{"formula": "CoNi₄Ru₂Al₄", "sg": "P3m1", "xc": "r²SCAN", "magnetization M [μB per atom]": 0.31}
{"formula": "Cs₄RhO₄", "sg": "C2/m", "xc": "GGA-PBEsol", "magnetization M [μB per atom]": 0.33}
{"formula": "MnAg3", "sg": "P4/mmm", "case": "+2.4% shear strain between [110] and [001]", "xc": "GGA-PBEsol", "magnetization M [μB per atom]": 0.00}
{"formula": "FeRhPt", "sg": "P4/nmm", "xc": "SCAN+rVV10", "magnetization M [μB per atom]": 1.18}
{"formula": "Cr₂Ti₃O₈", "sg": "C2/m", "case": "at the lattice parameters of Cu₂Ti₃O₈", "xc": "GGA-PBEsol", "magnetization M [μB per atom]": 0.59}
{"formula": "V3Nb3Ge2Si", "sg": "P-62m", "case": "at 10 GPa", "xc": "GGA-PBEsol", "magnetization M [μB per atom]": 0.16}
{"formula": "DyCu₂Sn₂", "sg": "I4/mmm", "xc": "GGA-PBEsol", "magnetization M [μB per atom]": 0.91}
{"formula": "La₂Co₁₇", "sg": "R3̄m", "xc": "HSE", "magnetization M [μB per atom]": 1.62}
{"formula": "ordered CoAl₀.₅In₀.₅", "sg": "P3̄m1", "xc": "r²SCAN", "remark": "doubtful: the cells may be in different spin or electronic states, so their differences needn't come from the stated change", "magnetization M [μB per atom]": 0.19}
{"formula": "HfZrVTe₆", "sg": "R3", "xc": "rVV10+SOC", "magnetization M [μB per atom]": 0.19}
{"formula": "Rh₂CoBi", "sg": "I4/mmm", "case": "up-up-down spin configuration", "xc": "HSE12s", "magnetization M [μB per atom]": 0.21}
{"formula": "Y₄FeRuCo₂", "sg": "Pm", "xc": "GGA-PBEsol", "magnetization M [μB per atom]": 0.25}
{"formula": "RuRhCo₄", "sg": "C2/m", "xc": "HSE", "remark": "doubtful: the cells may be in different spin or electronic states, so their differences needn't come from the stated change", "magnetization M [μB per atom]": 1.80}
{"formula": "Sc₂Co₃Fe", "sg": "P6₃/mmc", "xc": "GGA-PBEsol", "magnetization M [μB per atom]": 0.67}
{"formula": "Ba₃NiN₂O", "sg": "P4/mmm", "xc": "GGA-PBEsol", "magnetization M [μB per atom]": 0.25}
{"formula": "FeBSi", "sg": "C2/m", "xc": "AM05", "magnetization M [μB per atom]": 0.16}
{"formula": "Co₃Pt₂PdNi₂", "sg": "Pmmm", "case": "uniaxially strained by -1.2% along [001]", "xc": "rSCAN", "magnetization M [μB per atom]": 1.10}
{"formula": "CoNi₄Al₅", "sg": "P3m1", "xc": "GGA-PBEsol", "magnetization M [μB per atom]": 0.11}
{"formula": "VS₂", "sg": "P3̄m1", "case": "at the lattice parameters of SeS₂", "xc": "LDA", "magnetization M [μB per atom]": 0.34}
{"formula": "UCo₂P₂", "sg": "P4/nmm", "xc": "LDA+SOC", "magnetization M [μB per atom]": 0.20}
{"formula": "Ca2MnO3", "sg": "Immm", "case": "+3.6% uniaxial strain along [010]", "xc": "DD-r2SCANH", "magnetization M [μB per atom]": 0.00}
{"formula": "CdZnCr₃O₈", "sg": "P6₃mc", "xc": "PBE+U", "magnetization M [μB per atom]": 0.46}
{"formula": "Fe2CoPt2Ni3", "sg": "Pmmm", "xc": "GGA-PBEsol", "magnetization M [μB per atom]": 1.29}
{"formula": "Ru₃Co", "sg": "Imm2", "xc": "GGA-PBEsol", "magnetization M [μB per atom]": 0.13}
{"formula": "Cr3Te2Se2", "sg": "C2/m", "case": "spins ferromagnetic", "xc": "HSEsol", "magnetization M [μB per atom]": 1.43}
{"formula": "Ba₂OsP₂", "sg": "I4/mmm", "xc": "r²SCAN", "magnetization M [μB per atom]": 0.06}
{"formula": "CrMnO₂F₂", "sg": "Cmmm", "xc": "rVV10", "magnetization M [μB per atom]": 1.17}
{"formula": "Cr₂Se₃", "sg": "P3̄1c", "case": "(0001) plane strained biaxially by +3%", "xc": "GGA-PBEsol", "magnetization M [μB per atom]": 1.20}
{"formula": "Re₃Se₂Te₄", "sg": "P6̄m2", "xc": "optB86b-vdW", "magnetization M [μB per atom]": 0.16}
{"formula": "GdSH", "sg": "P4/nmm", "case": "under an applied pressure of 6 GPa", "xc": "BEEF-vdW", "magnetization M [μB per atom]": 2.33}
{"formula": "CrFePt₆", "sg": "P4/mmm", "case": "(110) plane strained biaxially by -1.6%", "xc": "GGA-PBEsol", "magnetization M [μB per atom]": 0.89}
{"formula": "Fe₆Ga₂N", "sg": "Fm3̄m", "xc": "GGA-PBEsol", "magnetization M [μB per atom]": 1.02}